## HfC (space group Fm-3m, no. 225), Mn incorporated on the Hf sublattice (Mn<sub>Hf</sub>)
PBEsol on r2SCAN geometries results
remark: not checked against measurements
solution energy of Mn relative to bulk Mn and bulk Hf: 3.84 eV

## extra rhodium atom in amorphous SiO<sub>2</sub> with an OH content of one group per six Si atoms, charge state q = +3, electron chemical potential at midgap, average over the cells' most stable sites
DD-PBE0 on r2SCAN geometries results
remark: not checked against measurements; the glass is a bond-switching model
solution energy relative to an isolated Rh atom: 3.63 eV

## Ir_i in amorphous Na<sub>2</sub>Si<sub>2</sub>O<sub>5</sub>, for q = 0, averaged over cells with only the lowest-energy site of each counted
PBEsol on r2SCAN geometries results
remark: not checked against measurements; a learned potential made the glass
dissolution energy relative to bulk Ir: 4.28 eV
solution energy relative to an isolated Ir atom: -4.10 eV

## Os (space group P6<sub>3</sub>/mmc, no. 194), substitutional Pd impurity (Pd<sub>Os</sub>)
r²SCAN results
remark: not checked against measurements
dissolution energy of Pd, referenced to bulk Pd: 1.04 eV

## an extra Ta atom in amorphous Si2N2O, charge 0, mean over cells' lowest sites
r2SCAN+rVV10 on r2SCAN geometries results
remark: not checked against measurements; a learned potential made the glass; the guest binds to a flaw of the glass in some cells
dissolution energy relative to bulk Ta: 1.77 eV
solution energy relative to an isolated Ta atom: -6.53 eV

## NiSi<sub>2</sub> (space group Fm-3m, no. 225), In incorporated on the Ni sublattice (In<sub>Ni</sub>)
optB86b-vdW on r2SCAN geometries results
remark: not checked against measurements
solution energy of In relative to bulk In and bulk Ni: 4.95 eV

## an extra P atom in amorphous Ru50Zr50, relaxed from the largest voids, mean over sites
RPBE on r2SCAN geometries results
remark: not checked against measurements; a learned potential made the glass
dissolution energy relative to bulk P: -1.76 eV
solution energy at the saddle point of the lowest-barrier hop, relative to bulk P: -1.09 eV

## Mo<sub>2</sub>C (space group Pbcn, no. 60), Os interstitial (Os<sub>i</sub>)
PBEsol on r2SCAN geometries results
remark: not checked against measurements
dissolution energy of Os, referenced to bulk Os: 6.29 eV

## CoSi (space group P2<sub>1</sub>3, no. 198), bound P–vacancy pair, with the vacancy on the Co site,, P coordination: 6 Co + 4 Si, one Si shifted from Si site to Co site, includes vacancy creation, P source: PH<sub>3</sub> (H<sub>2</sub> evolved), reference for removed Co: pure element
RPBE on rescaled r2SCAN geometries results
remark: not checked against measurements
solution energy E<sub>sol</sub> excluding zero-point energy: 3.70 eV
solution energy with zero-point vibrational energy (ZPVE) evaluated at the r2SCAN level: 3.53 eV

## amorphous Ga2O3, one Kr atom, at one cell's lowest site, centred 1.38 Å from the nearest atom of the undisturbed glass, closest contact Kr to O 2.78 Å
r2SCAN+rVV10 results
remark: not checked against measurements; a learned potential made the glass; bonds of the glass change
solution energy E<sub>sol</sub> (gas-phase reference, negative = bound): 1.05 eV
zero-point vibrational energy (ZPVE) correction to the solution energy: 0.02 eV

## Ta<sub>2</sub>AlC (space group P6<sub>3</sub>/mmc, no. 194), Ir incorporated on the Al sublattice (Ir<sub>Al</sub>)
r²SCAN results
remark: not checked against measurements
solution energy of Ir relative to bulk Ir and bulk Al: 0.28 eV

## interstitial Sn atom in amorphous SiOC with 9% C and no H, charge state q = +1, electron chemical potential at midgap, average over the cells' most stable sites
HSE06 on r2SCAN geometries results
remark: not checked against measurements; the glass is a bond-switching model; the glass settled further in some cells
solution energy relative to an isolated Sn atom: -0.91 eV

## CuAl<sub>2</sub> (space group I4/mcm, no. 140), Sb incorporated on the Al sublattice (Sb<sub>Al</sub>), chemical-potential range limited by precipitation of the pure elements or by vacancies forming spontaneously, without other compounds as competing phases
PBEsol on r2SCAN geometries results
remark: not checked against measurements
Sb impurity formation energy in the Cu-rich limit, referenced to bulk Sb: 0.40 eV
Sb impurity formation energy in the Al-rich limit, referenced to bulk Sb: 0.67 eV

## Co_i in amorphous MgSiO<sub>3</sub>, for q = 0, averaged over cells with only the lowest-energy site of each counted
r²SCAN results
remark: not checked against measurements; a learned potential made the glass; the glass settled further in some cells
dissolution energy relative to bulk Co: 2.96 eV
solution energy relative to an isolated Co atom: -1.67 eV

## TiC (space group Fm-3m, no. 225), Fe incorporated on the C sublattice (Fe<sub>C</sub>), chemical-potential range limited by precipitation of the pure elements or by vacancies forming spontaneously, without other compounds as competing phases
RPBE on r2SCAN geometries results
remark: not checked against measurements
Fe impurity formation energy in the Ti-rich limit, referenced to bulk Fe: 3.94 eV
Fe impurity formation energy in the C-rich limit, referenced to bulk Fe: 4.44 eV

## Ta4N5 (space group I4/m), Ir on Ta's site, rich limits set by the pure elements or spontaneous vacancies, ignoring other compounds
optB86b-vdW on r2SCAN geometries results
remark: not checked against measurements
Ir impurity formation energy in the Ta-rich limit, referenced to bulk Ir: 5.69 eV
Ir impurity formation energy in the N-rich limit, referenced to bulk Ir: 3.13 eV